{"formula": "tetragonal CuMgPdF6", "sg": "#102", "xc": "r2SCAN meta-GGA", "gap slope with pressure [meV/GPa]": -3.7, "calculated gap slope with log volume [eV]": 0.41, "calculated least direct gap slope with log volume [eV]": 0.13, "log moment slope with log volume": 0.05, "hydrostatic bulk modulus [GPa]": 111}
{"formula": "triclinic CaAgF6", "sg": "#2", "xc": "r2SCAN meta-GGA", "gap slope with pressure [meV/GPa]": 8.9, "calculated gap slope with log volume [eV]": -0.36, "calculated least direct gap slope with log volume [eV]": -0.42, "log moment slope with log volume": 0.01, "hydrostatic bulk modulus [GPa]": 41.0}
{"formula": "CaNi2(AsO4)2", "sg": "R-3", "xc": "r²SCAN+U", "gap slope with pressure [meV/GPa]": 29.1, "calculated gap slope with log volume [eV]": -2.20, "calculated least direct gap slope with log volume [eV]": -2.20, "log moment slope with log volume": 0.00, "hydrostatic bulk modulus [GPa]": 75.5}
{"formula": "orthorhombic Mg2SnO4", "sg": "#55", "xc": "r2SCAN meta-GGA", "gap slope with pressure [meV/GPa]": 53.0, "calculated gap slope with log volume [eV]": -7.90, "calculated least direct gap slope with log volume [eV]": -7.90, "hydrostatic bulk modulus [GPa]": 149}
{"formula": "triclinic C6H6BBrO2", "sg": "#2", "xc": "r²SCAN+rVV10", "gap slope with pressure [meV/GPa]": -116, "calculated gap slope with log volume [eV]": 1.32, "calculated least direct gap slope with log volume [eV]": 1.65, "hydrostatic bulk modulus [GPa]": 11.4}
{"formula": "MgCd(NO2)4·2H2O", "sg": "C2/c", "xc": "r2SCAN meta-GGA", "gap slope with pressure [meV/GPa]": -33.5, "calculated gap slope with log volume [eV]": 0.86, "calculated least direct gap slope with log volume [eV]": 1.08, "hydrostatic bulk modulus [GPa]": 25.8}
{"formula": "Cu2InAlSe3S", "sg": "P1", "xc": "r2SCAN meta-GGA", "gap slope with pressure [meV/GPa]": 55.6, "calculated gap slope with log volume [eV]": -3.85, "calculated least direct gap slope with log volume [eV]": -3.85, "hydrostatic bulk modulus [GPa]": 69.3}
{"formula": "LiYSiO4", "sg": "P21/c", "xc": "r2SCAN meta-GGA", "gap slope with pressure [meV/GPa]": 43.1, "calculated gap slope with log volume [eV]": -5.13, "calculated least direct gap slope with log volume [eV]": -5.13, "hydrostatic bulk modulus [GPa]": 119}
{"formula": "tetragonal BaSr2CaSb2O", "sg": "#107", "xc": "r²SCAN+rVV10", "gap slope with pressure [meV/GPa]": -52.7, "calculated gap slope with log volume [eV]": 2.02, "calculated least direct gap slope with log volume [eV]": 2.02, "hydrostatic bulk modulus [GPa]": 38.3}
{"formula": "orthorhombic K2RuONCl5", "sg": "#62", "xc": "r2SCAN meta-GGA", "gap slope with pressure [meV/GPa]": -41.9, "calculated gap slope with log volume [eV]": 0.62, "calculated least direct gap slope with log volume [eV]": 0.59, "hydrostatic bulk modulus [GPa]": 14.9}
{"formula": "Y2Ti3O9", "sg": "Pnma", "xc": "r2SCAN meta-GGA", "gap slope with pressure [meV/GPa]": 12.6, "calculated gap slope with log volume [eV]": -2.32, "calculated least direct gap slope with log volume [eV]": -2.13, "hydrostatic bulk modulus [GPa]": 184}
{"formula": "monoclinic Zn3TeSe2", "sg": "#9", "xc": "r²SCAN+rVV10", "gap slope with pressure [meV/GPa]": 70.3, "calculated gap slope with log volume [eV]": -4.35, "calculated least direct gap slope with log volume [eV]": -4.35, "hydrostatic bulk modulus [GPa]": 61.8}
{"formula": "monoclinic AgMgGaTe3", "sg": "#8", "xc": "r²SCAN+rVV10", "gap slope with pressure [meV/GPa]": 53.1, "calculated gap slope with log volume [eV]": -2.35, "calculated least direct gap slope with log volume [eV]": -2.42, "hydrostatic bulk modulus [GPa]": 44.3}
{"formula": "monoclinic C9H4Ag2N2O3", "sg": "#15", "xc": "r²SCAN+rVV10", "gap slope with pressure [meV/GPa]": 76.1, "calculated gap slope with log volume [eV]": -1.23, "calculated least direct gap slope with log volume [eV]": -1.02, "hydrostatic bulk modulus [GPa]": 16.2}
{"formula": "monoclinic K4P2S6", "sg": "#14", "xc": "r²SCAN+rVV10", "gap slope with pressure [meV/GPa]": 64.0, "calculated gap slope with log volume [eV]": -1.11, "calculated least direct gap slope with log volume [eV]": -1.14, "hydrostatic bulk modulus [GPa]": 17.3}
{"formula": "tetragonal ordered CaSe0.75S0.25", "sg": "#123", "xc": "r²SCAN+rVV10", "gap slope with pressure [meV/GPa]": -44.1, "calculated gap slope with log volume [eV]": 2.46, "calculated least direct gap slope with log volume [eV]": 2.46, "hydrostatic bulk modulus [GPa]": 55.8}
{"formula": "monoclinic C7H3AgN2O6", "sg": "#14", "xc": "r²SCAN+rVV10", "gap slope with pressure [meV/GPa]": -113, "calculated gap slope with log volume [eV]": 2.26, "calculated least direct gap slope with log volume [eV]": 2.19, "hydrostatic bulk modulus [GPa]": 20.1}
{"formula": "hexagonal Rb3Mo2Cl9", "sg": "#194", "xc": "r²SCAN+U+rVV10", "gap slope with pressure [meV/GPa]": -58.7, "calculated gap slope with log volume [eV]": 1.04, "calculated least direct gap slope with log volume [eV]": 1.05, "log moment slope with log volume": 0.11, "hydrostatic bulk modulus [GPa]": 17.8}
{"formula": "trigonal Y3Ga5TiO14", "sg": "#150", "xc": "r2SCAN meta-GGA", "gap slope with pressure [meV/GPa]": 12.5, "calculated gap slope with log volume [eV]": -1.93, "calculated least direct gap slope with log volume [eV]": -1.93, "hydrostatic bulk modulus [GPa]": 155}
{"formula": "BaZnOTe", "sg": "P63mc", "xc": "r²SCAN+rVV10", "gap slope with pressure [meV/GPa]": 49.3, "calculated gap slope with log volume [eV]": -2.44, "calculated least direct gap slope with log volume [eV]": -2.44, "hydrostatic bulk modulus [GPa]": 49.6}
{"formula": "CaB3O5(OH)", "sg": "Pna21", "xc": "r2SCAN meta-GGA", "gap slope with pressure [meV/GPa]": 46.3, "calculated gap slope with log volume [eV]": -4.85, "calculated least direct gap slope with log volume [eV]": -5.05, "hydrostatic bulk modulus [GPa]": 105}
{"formula": "rhombohedral YBiCr2O6", "sg": "#146", "xc": "r²SCAN+U", "gap slope with pressure [meV/GPa]": -29.6, "calculated gap slope with log volume [eV]": 4.33, "calculated least direct gap slope with log volume [eV]": 6.31, "log moment slope with log volume": 0.22, "hydrostatic bulk modulus [GPa]": 146}
{"formula": "monoclinic Ca2NiCoSi4O12", "sg": "#5", "xc": "r²SCAN+U", "gap slope with pressure [meV/GPa]": -7.9, "calculated gap slope with log volume [eV]": 0.92, "calculated least direct gap slope with log volume [eV]": 0.92, "log moment slope with log volume": 0.01, "hydrostatic bulk modulus [GPa]": 117}
{"formula": "hexagonal YScO3", "sg": "#185", "xc": "r2SCAN meta-GGA", "gap slope with pressure [meV/GPa]": 7.4, "calculated gap slope with log volume [eV]": -1.20, "calculated least direct gap slope with log volume [eV]": -1.20, "hydrostatic bulk modulus [GPa]": 162}